Computed values

gas-phase reaction Ta(tBu)Cl4 → TaHCl4 + Me2C=CH2; transition-state theory on PBE0-D3(BJ) (remark: not checked against measurements; the saddle lies below the separated products); log10 of the high-pressure rate constant in s⁻¹ (200 °C) 2.3; log10 of the high-pressure rate constant in s⁻¹ (300 °C) 4.1; log10 of the high-pressure rate constant in s⁻¹ (400 °C) 5.3
gas-phase reaction Hf(OtBu)4 → Hf(OH)(OtBu)3 + Me2C=CH2; transition-state theory on PBE0-D3(BJ) (remark: not checked against measurements); log10 of the high-pressure rate constant in s⁻¹ (200 °C) -15.2; log10 of the high-pressure rate constant in s⁻¹ (300 °C) -10.4; log10 of the high-pressure rate constant in s⁻¹ (400 °C) -6.9
gas-phase reaction GaMe2(NMe2) → GaHMe2 + MeN=CH2; transition-state theory on PBE0-D3(BJ) (remark: not checked against measurements); log10 of the high-pressure rate constant in s⁻¹ (200 °C) -4.8; log10 of the high-pressure rate constant in s⁻¹ (300 °C) -1.6; log10 of the high-pressure rate constant in s⁻¹ (400 °C) 0.7
gas-phase reaction Al(iBu)3 → AlH(iBu)2 + Me2C=CH2; transition-state theory on r2SCAN-D4//PBE0-D3(BJ) (remark: not checked against measurements; the saddle lies below the separated products); log10 of the high-pressure rate constant in s⁻¹ (200 °C) 3.6; log10 of the high-pressure rate constant in s⁻¹ (300 °C) 5.4; log10 of the high-pressure rate constant in s⁻¹ (400 °C) 6.7
the gas-phase reaction InCl2(NHtBu) → InCl2(NH2) + Me2C=CH2; transition-state theory on ωB97M(2)//PBE0-D3(BJ) (remark: not checked against measurements); log10 of the high-pressure rate constant in s⁻¹ (200 °C) -18.9; log10 of the high-pressure rate constant in s⁻¹ (300 °C) -13.2; log10 of the high-pressure rate constant in s⁻¹ (400 °C) -9.2
gas-phase reaction InH2(iBu) → InH3 + Me2C=CH2; transition-state theory on r2SCAN-D4//PBE0-D3(BJ) (remark: not checked against measurements); log10 of the high-pressure rate constant in s⁻¹ (200 °C) 0.5; log10 of the high-pressure rate constant in s⁻¹ (300 °C) 2.7; log10 of the high-pressure rate constant in s⁻¹ (400 °C) 4.3
gas-phase reaction MoHF3 → MoF2 + HF; transition-state theory on ωB97M(2)//PBE0-D3(BJ) (remark: not checked against measurements; the products need a change of spin); log10 of the high-pressure rate constant in s⁻¹ (200 °C) -16.8; log10 of the high-pressure rate constant in s⁻¹ (300 °C) -11.4; log10 of the high-pressure rate constant in s⁻¹ (400 °C) -7.6
gas-phase reaction Ti(NHMe)4 → TiH(NHMe)3 + HN=CH2; transition-state theory on ωB97M(2)//ωB97M-V (remark: not checked against measurements; the saddle lies below the separated products); log10 of the high-pressure rate constant in s⁻¹ (200 °C) -8.4; log10 of the high-pressure rate constant in s⁻¹ (300 °C) -4.7; log10 of the high-pressure rate constant in s⁻¹ (400 °C) -2.1
gas-phase reaction SiMe3(NHEt) → SiMe3(NH2) + C2H4; transition-state theory on CCSD(T)//PBE0-D3(BJ) (remark: not checked against measurements); log10 of the high-pressure rate constant in s⁻¹ (200 °C) -19.0; log10 of the high-pressure rate constant in s⁻¹ (300 °C) -13.4; log10 of the high-pressure rate constant in s⁻¹ (400 °C) -9.4
the gas-phase reaction InMe2(NEtMe) → InHMe2 + MeN=CHMe; transition-state theory on ωB97M(2)//PBE0-D3(BJ) (remark: not checked against measurements); log10 of the high-pressure rate constant in s⁻¹ (200 °C) -2.3; log10 of the high-pressure rate constant in s⁻¹ (300 °C) 0.4; log10 of the high-pressure rate constant in s⁻¹ (400 °C) 2.3
gas-phase reaction Si(NHtBu)(NMe2)3 → Si(NH2)(NMe2)3 + Me2C=CH2; transition-state theory on ωB97M-V//PBE0-D3(BJ) (remark: not checked against measurements); log10 of the high-pressure rate constant in s⁻¹ (200 °C) -19.3; log10 of the high-pressure rate constant in s⁻¹ (300 °C) -13.6; log10 of the high-pressure rate constant in s⁻¹ (400 °C) -9.6
gas-phase reaction AlMe2(O2CH) → AlHMe2 + CO2; transition-state theory on CCSD(T)//PBE0-D3(BJ) (remark: not checked against measurements); log10 of the high-pressure rate constant in s⁻¹ (200 °C) -7.5; log10 of the high-pressure rate constant in s⁻¹ (300 °C) -3.8; log10 of the high-pressure rate constant in s⁻¹ (400 °C) -1.2
gas-phase reaction BiH2(NiPr2) → BiH3 + iPrN=CMe2; transition-state theory on PBE0-D3(BJ) (remark: not checked against measurements); log10 of the high-pressure rate constant in s⁻¹ (200 °C) -11.6; log10 of the high-pressure rate constant in s⁻¹ (300 °C) -7.2; log10 of the high-pressure rate constant in s⁻¹ (400 °C) -4.1
the gas-phase reaction Si(iPr)F3 → SiHF3 + propene; transition-state theory on ωB97M-V//PBE0-D3(BJ) (remark: not checked against measurements); log10 of the high-pressure rate constant in s⁻¹ (200 °C) -25.5; log10 of the high-pressure rate constant in s⁻¹ (300 °C) -18.7; log10 of the high-pressure rate constant in s⁻¹ (400 °C) -14.0
the gas-phase reaction BMe2(iBu) → BHMe2 + Me2C=CH2; transition-state theory on ωB97M-V (remark: not checked against measurements); log10 of the high-pressure rate constant in s⁻¹ (200 °C) -1.4; log10 of the high-pressure rate constant in s⁻¹ (300 °C) 1.0; log10 of the high-pressure rate constant in s⁻¹ (400 °C) 2.7
the gas-phase reaction P(iPr)3 → PH(iPr)2 + propene; transition-state theory on ωB97M-V//PBE0-D3(BJ) (remark: not checked against measurements); log10 of the high-pressure rate constant in s⁻¹ (200 °C) -20.2; log10 of the high-pressure rate constant in s⁻¹ (300 °C) -14.3; log10 of the high-pressure rate constant in s⁻¹ (400 °C) -10.1
gas-phase reaction TeH(iBu) → TeH2 + Me2C=CH2; transition-state theory on r2SCAN-D4//PBE0-D3(BJ) (remark: not checked against measurements); log10 of the high-pressure rate constant in s⁻¹ (200 °C) -5.7; log10 of the high-pressure rate constant in s⁻¹ (300 °C) -2.1; log10 of the high-pressure rate constant in s⁻¹ (400 °C) 0.5
gas-phase reaction BCl2(OiPr) → BHCl2 + Me2CO; transition-state theory on r2SCAN-D4//PBE0-D3(BJ) (remark: not checked against measurements); log10 of the high-pressure rate constant in s⁻¹ (200 °C) -8.8; log10 of the high-pressure rate constant in s⁻¹ (300 °C) -4.9; log10 of the high-pressure rate constant in s⁻¹ (400 °C) -2.2
gas-phase reaction GaCl2(NHEt) → GaCl2(NH2) + C2H4; transition-state theory on r2SCAN-D4//PBE0-D3(BJ) (remark: not checked against measurements); log10 of the high-pressure rate constant in s⁻¹ (200 °C) -17.3; log10 of the high-pressure rate constant in s⁻¹ (300 °C) -11.9; log10 of the high-pressure rate constant in s⁻¹ (400 °C) -8.2
gas-phase reaction Mo(NtBu)2H(NMe2) → Mo(NtBu)2 + HNMe2; transition-state theory on ωB97M-V//PBE0-D3(BJ) (remark: not checked against measurements; the saddle lies below the separated products; a ground state's spin is unsure; the products need a change of spin); log10 of the high-pressure rate constant in s⁻¹ (200 °C) -10.2; log10 of the high-pressure rate constant in s⁻¹ (300 °C) -5.0; log10 of the high-pressure rate constant in s⁻¹ (400 °C) -1.4
gas-phase reaction AlH2(OH) → AlH + H2O; transition-state theory on CCSD(T)//PBE0-D3(BJ) (remark: not checked against measurements); log10 of the high-pressure rate constant in s⁻¹ (200 °C) -20.9; log10 of the high-pressure rate constant in s⁻¹ (300 °C) -14.8; log10 of the high-pressure rate constant in s⁻¹ (400 °C) -10.5
the gas-phase reaction BiH2(NHMe) → BiH + MeNH2; transition-state theory on CCSD(T)//PBE0-D3(BJ) (remark: not checked against measurements; the products need a change of spin); log10 of the high-pressure rate constant in s⁻¹ (200 °C) -2.7; log10 of the high-pressure rate constant in s⁻¹ (300 °C) 0.1; log10 of the high-pressure rate constant in s⁻¹ (400 °C) 2.0
gas-phase reaction SiF3(OEt) → SiHF3 + MeCHO; transition-state theory on ωB97M-V//PBE0-D3(BJ) (remark: not checked against measurements); log10 of the high-pressure rate constant in s⁻¹ (200 °C) -20.7; log10 of the high-pressure rate constant in s⁻¹ (300 °C) -14.8; log10 of the high-pressure rate constant in s⁻¹ (400 °C) -10.6
the gas-phase reaction ZrCl3(OEt) → ZrHCl3 + MeCHO; transition-state theory on PBE0-D3(BJ) (remark: not checked against measurements; the saddle lies below the separated products); log10 of the high-pressure rate constant in s⁻¹ (200 °C) -11.9; log10 of the high-pressure rate constant in s⁻¹ (300 °C) -6.8; log10 of the high-pressure rate constant in s⁻¹ (400 °C) -3.7
gas-phase reaction Si(NEtMe)(OMe)3 → SiH(OMe)3 + MeN=CHMe; transition-state theory on CCSD(T)//PBE0-D3(BJ) (remark: not checked against measurements); log10 of the high-pressure rate constant in s⁻¹ (200 °C) -21.7; log10 of the high-pressure rate constant in s⁻¹ (300 °C) -15.6; log10 of the high-pressure rate constant in s⁻¹ (400 °C) -11.3
gas-phase reaction SiH3(SiMe3) → SiH2 + SiHMe3; transition-state theory on r2SCAN-D4//ωB97M-V (remark: not checked against measurements; the saddle lies below the separated products); log10 of the high-pressure rate constant in s⁻¹ (200 °C) -9.3; log10 of the high-pressure rate constant in s⁻¹ (300 °C) -4.6; log10 of the high-pressure rate constant in s⁻¹ (400 °C) -1.4
gas-phase reaction Ti(NEt2)4 → TiH(NEt2)3 + EtN=CHMe; transition-state theory on PBE0-D3(BJ) (remark: not checked against measurements); log10 of the high-pressure rate constant in s⁻¹ (200 °C) -9.4; log10 of the high-pressure rate constant in s⁻¹ (300 °C) -5.5; log10 of the high-pressure rate constant in s⁻¹ (400 °C) -2.8
gas-phase reaction HfCp(OiPr)3 → HfCp(OH)(OiPr)2 + propene; transition-state theory on ωB97M(2)//PBE0-D3(BJ) (remark: not checked against measurements); log10 of the high-pressure rate constant in s⁻¹ (200 °C) -15.4; log10 of the high-pressure rate constant in s⁻¹ (300 °C) -10.3; log10 of the high-pressure rate constant in s⁻¹ (400 °C) -6.7
gas-phase reaction Zr(tBu)Cl3 → ZrHCl3 + Me2C=CH2; transition-state theory on ωB97M(2)//PBE0-D3(BJ) (remark: not checked against measurements); log10 of the high-pressure rate constant in s⁻¹ (200 °C) -0.7; log10 of the high-pressure rate constant in s⁻¹ (300 °C) 1.8; log10 of the high-pressure rate constant in s⁻¹ (400 °C) 3.6
gas-phase reaction SeH(vinyl) → SeH2 + C2H2; transition-state theory on CCSD(T)//PBE0-D3(BJ) (remark: not checked against measurements); log10 of the high-pressure rate constant in s⁻¹ (200 °C) -22.1; log10 of the high-pressure rate constant in s⁻¹ (300 °C) -15.7; log10 of the high-pressure rate constant in s⁻¹ (400 °C) -11.1
gas-phase reaction Ge(OEt)4 → Ge(OH)(OEt)3 + C2H4; transition-state theory on ωB97M-V//PBE0-D3(BJ) (remark: not checked against measurements); log10 of the high-pressure rate constant in s⁻¹ (200 °C) -14.5; log10 of the high-pressure rate constant in s⁻¹ (300 °C) -9.5; log10 of the high-pressure rate constant in s⁻¹ (400 °C) -6.0
gas-phase reaction GeH3(NHMe) → GeH4 + HN=CH2; transition-state theory on ωB97M(2)//PBE0-D3(BJ) (remark: not checked against measurements); log10 of the high-pressure rate constant in s⁻¹ (200 °C) -26.2; log10 of the high-pressure rate constant in s⁻¹ (300 °C) -19.4; log10 of the high-pressure rate constant in s⁻¹ (400 °C) -14.5